| Crystal | Symmetry | Case | Theory | Remark | Maximum binding energy among the configurations examined (attraction positive) [eV] |
|---|---|---|---|---|---|
| Cu | Fm-3m | Ru-P pair (Ru on Cu's site and P on Cu's site), 108-site supercell | r2SCAN meta-GGA | this method missed its lab check on indium's pairs in Cu and Ag | 0.374 |